First-principles data

crystal	symmetry	case	method	remark	result
ordered NaSn₀.₅Ge₀.₅Cl₃	R3, No. 146	-	BLYP	doubtful	⟨ε_∞⟩ 2.909; zero-frequency electronic refractive index (directional average) 1.705; Δn (n_e − n_o) -0.020
ordered Sn₀.₇₅Ge₀.₂₅Te	R3m, No. 160	-	DFT-HSE06	doubtful	calculated band gap E_g 0.39 eV
Sr₄PbTe₅	I4/m, No. 87	-	SOGGA11	doubtful	hole effective mass m_h* harmonically averaged over directions 0.438 m_e
HgPb2ZnTe4	C2/m	-	SOGGA	-	density of states N(E) averaged over approximately E_F ± 0.2 eV 0.318 states/eV per atom
PdPtF6	R-3	+0.5% uniaxial strain along [0001]	DFT-HSE06	doubtful: it relaxed to a cell whose proportions differ from the given one's by over 8%	density of states N(E) averaged over approximately E_F ± 0.2 eV 0.562 states/eV per atom; strain energy 0.034 meV per atom; applied uniaxial stress (σ > 0 for tension) 0.172 GPa
Ca2FeO2F2	I4/mmm	-	DFT-r2SCAN	-	theoretical density 3.826 g cm⁻³; avg. NN distance r_NN 2.178 angstrom; a 3.884 angstrom; lattice constant c 11.85 angstrom; mean distance between the calcium site and the 8 closest atoms 2.446 angstrom
CdBe6S7	R3m	-	HISS	-	m_e* 0.39 m_e
TiPt₄Al₃	I4/mmm, No. 139	-	DFT-PBEsol	without LO-TO splitting	highest phonon wavenumber at q = 0 (without LO–TO splitting) 381 cm⁻¹